Calculated properties

At the r2SCAN level, CuAlTi2O6 (R3) (-3% uniaxial strain along [1-100]) shows a calculated lowest direct bandgap of 1.097 eV.

According to PBEsol, NdInOS (P4/nmm) has a magnetic moment of 0.70 μ_B/atom.

According to PBEsol, MnNiAs (Pmm2) has an atomic volume of 12.6 Å^3/atom.

At the PBEsol level, Ge3C (P-4m2) shows an enthalpy of formation of 0.52 eV per atom.